DFT results

According to RPBE ΔSCF on r²SCAN+rVV10 geometries, a Cl atom (bonded to Al of the surface; one of 2 alike) of reacted Cl2 (split into 2 × Cl (on Al)) on clean (111) surface of aluminum (surface coverage 0.91 nm⁻²) (remark: its lab check passed, but had no case like this; other products may be lower) has a BE(Cl 2p3/2) relative to the Fermi edge with single-line experimental calibration of 198.09 eV.

According to HSE06 ΔSCF on r²SCAN+rVV10 geometries, a surface Cl atom (bonded to Si, and to Al of the adsorbate; 0.2 Å below the adsorbate-free surface's top heavy atom) beside reacted AlHMe2 (split into CH4AlCl (with Cl from the slab, on Cl) and CH3 (on Si)) on chlorine-passivated Si(100)-2×1 surface with a single Cl on every dimer atom (surface coverage 0.85 nm⁻²) (remark: its lab check passed, but had no case like this; other products may be lower) has a binding energy E$_{b}$ of the chlorine 2p3/2 level with respect to the vacuum level of the surface without adsorbates (calibrated to one measured line) of 205.16 eV.

At the HSE06 ΔSCF on r²SCAN+rVV10 geometries level, a Cl atom (bonded to H and 3 F) of intact adsorbed ClF3 on Si0.5Ge0.5(100), with OH on each dimer's Si and H on its Ge, on alternate sides of the row (coverage 0.82 per nm²) (remark: one random arrangement of the alloy; at best metastable, as a reacted form is lower; less sure, as electrons probably drifted into a level that the hole pulls down) shows a binding energy E$_{b}$ of the chlorine 2p3/2 level with respect to the vacuum level of the surface without adsorbates (calibrated to one measured line) of 206.89 eV.

At the PBEsol ΔSCF on r²SCAN+rVV10 geometries level, a Cl atom (in Cl2Ti; bonded to Ti, and to 2 Zn of the surface) of the adsorbed product of the step TiCl3* → TiCl2* + Cl* (earlier: TiCl4 dissociates at its bond to Cl) on clean wurtzite ZnO(10-10) (surface coverage 0.75 nm⁻²) (remark: its lab check passed, but had no case like this; the product may have lower forms) shows a binding energy E$_{b}$ of the chlorine 2p3/2 level with respect to the vacuum level of the surface without adsorbates (calibrated to one measured line) of 204.61 eV.